{"formula": "Ni2CuSn", "sg": "F-43m", "xc": "DFT (LDA)", "density of states within about 0.2 eV of the Fermi level [states/eV per atom]": 0.530, "mean Fermi velocity [10⁵ m/s]": 6.371}
{"formula": "Mo3Co3Ge2Si", "sg": "P-6", "xc": "LAK", "density of states within about 0.2 eV of the Fermi level [states/eV per atom]": 0.957}
{"formula": "ReMoTe4", "sg": "P-6m2", "xc": "rVV10", "density of states within about 0.2 eV of the Fermi level [states/eV per atom]": 0.581, "spin polarisation near the Fermi level [%]": 21.95, "largest spin moment on one atom [μB]": 0.404}
{"formula": "Ag2Cu3NiSn2", "sg": "Pm", "case": "+3% uniaxial strain along [001]", "xc": "DFT (r2SCAN)", "density of states within about 0.2 eV of the Fermi level [states/eV per atom]": 0.340}
{"formula": "NbV3Si3Ge", "sg": "Pm", "case": "on the lattice of NbTi3Si3Ge", "xc": "DFT (r2SCAN)", "density of states within about 0.2 eV of the Fermi level [states/eV per atom]": 0.690}
{"formula": "B2 rhodium aluminide", "sg": "Pm-3m", "xc": "DFT (PBE)", "density of states within about 0.2 eV of the Fermi level [states/eV per atom]": 0.262, "shear modulus (Hill average) [GPa]": 89.34, "Young's modulus (Hill average) [GPa]": 232.4, "elastic constant C11 [GPa]": 283.0, "elastic constant C12 [GPa]": 149.8, "elastic constant C44 [GPa]": 108.7}
{"formula": "ReVNb2", "sg": "P2/m", "case": "-1% [010] uniaxial strain", "xc": "r²SCAN+rVV10", "density of states within about 0.2 eV of the Fermi level [states/eV per atom]": 0.729, "mean Fermi velocity [10⁵ m/s]": 5.274}
{"formula": "ordered Sr0.5Ca0.5TaO3", "sg": "I-42m", "case": "biaxially strained by +3% in the (110) plane, cell otherwise fixed", "xc": "DFT (PBEsol)", "density of states within about 0.2 eV of the Fermi level [states/eV per atom]": 0.268, "mean in-plane stress, positive in tension [GPa]": 12.38}